DFT results

V3K3O8 in P-3m1, no. 164 by DFT-HSE06 → optical permittivity ε_opt 3.58, refractive index 1.89, optical birefringence 0.075, sub-bandgap reflectance 0.095, electronic polarisability 22.4 Å³ per formula unit
SrO2H2 in Pnma, no. 62 by DFT-r2SCAN → optical permittivity ε_opt 2.63, ε_0 − ε_∞ 6.43, refractive index 1.62, optical birefringence 0.027, sub-bandgap reflectance 0.056, electronic polarisability 4.90 Å³ per formula unit [measured: refractive index 1.588 (at 589 nm, least principal value)]
monoclinic CrPbO4 by DFT-HSE06 → optical permittivity ε_opt 4.55, refractive index 2.13, optical birefringence 0.213, sub-bandgap reflectance 0.131, electronic polarisability 11.4 Å³ per formula unit [measured: refractive index 2.31 (crocoite), size of the birefringence 0.35 (crocoite, single crystal, at 589 nm)]
MoCu2Te4 in I-42m, no. 121 by r2SCAN and r2SCAN+rVV10 → optical permittivity ε_opt 12.3, ε_0 − ε_∞ 0.57, refractive index 3.50, optical birefringence 0.255, sub-bandgap reflectance 0.309, electronic polarisability 36.4 Å³ per formula unit
CrSmO4 in I4_122, no. 98 by r2SCAN+U and HSE06 → optical permittivity ε_opt 4.02, ε_0 − ε_∞ 8.30, refractive index 2.00, optical birefringence 0.213, sub-bandgap reflectance 0.112, electronic polarisability 9.97 Å³ per formula unit
VTaCa2O6 in P-1, no. 2 by DFT-HSE06 → optical permittivity ε_opt 4.53, refractive index 2.13, optical birefringence 0.090, sub-bandgap reflectance 0.130, electronic polarisability 15.1 Å³ per formula unit
WSr2N3 in P-1, no. 2 by DFT-r2SCAN → optical permittivity ε_opt 5.79, ε_0 − ε_∞ 8.38, refractive index 2.41, optical birefringence 0.242, sub-bandgap reflectance 0.170, electronic polarisability 15.2 Å³ per formula unit
V2Ca2O7 in P-1, no. 2 by DFT-HSE06 → optical permittivity ε_opt 3.57, refractive index 1.89, optical birefringence 0.170, sub-bandgap reflectance 0.095, electronic polarisability 15.9 Å³ per formula unit
CdCsPO4 in P2_1, no. 4 by DFT-r2SCAN → optical permittivity ε_opt 2.72, ε_0 − ε_∞ 4.63, refractive index 1.65, optical birefringence 0.022, sub-bandgap reflectance 0.060, electronic polarisability 10.8 Å³ per formula unit
MgAgAs-type NiErSb by DFT-r2SCAN → optical permittivity ε_opt 16.6, ε_0 − ε_∞ 2.97, refractive index 4.07, optical birefringence 0.000, sub-bandgap reflectance 0.367, electronic polarisability 12.3 Å³ per formula unit
MoN2 in P-6m2, no. 187 by DFT-r2SCAN → optical permittivity ε_opt 14.9, ε_0 − ε_∞ 0.02, refractive index 3.86, optical birefringence 0.376, sub-bandgap reflectance 0.346, electronic polarisability 5.56 Å³ per formula unit
SrZr4As6O24 in R-3, no. 148 by DFT-HSE06 → optical permittivity ε_opt 2.91, refractive index 1.71, optical birefringence 0.002, sub-bandgap reflectance 0.068, electronic polarisability 52.1 Å³ per formula unit
TaO5P in Cc, no. 9 by DFT-r2SCAN → optical permittivity ε_opt 3.68, ε_0 − ε_∞ 50.8, refractive index 1.92, optical birefringence 0.282, sub-bandgap reflectance 0.099, electronic polarisability 10.0 Å³ per formula unit
TiLaF7 in P2_1/c, no. 14 by DFT-r2SCAN → optical permittivity ε_opt 2.44, ε_0 − ε_∞ 7.42, refractive index 1.56, optical birefringence 0.013, sub-bandgap reflectance 0.048, electronic polarisability 10.8 Å³ per formula unit
Mo3Lu2O12 in Pbcn, no. 60 by DFT-HSE06 → optical permittivity ε_opt 2.77, refractive index 1.66, optical birefringence 0.022, sub-bandgap reflectance 0.062, electronic polarisability 30.0 Å³ per formula unit
PdSi3P2 in P1, no. 1 by DFT-r2SCAN → optical permittivity ε_opt 20.6, ε_0 − ε_∞ 2.08, refractive index 4.54, optical birefringence 0.384, sub-bandgap reflectance 0.408, electronic polarisability 21.4 Å³ per formula unit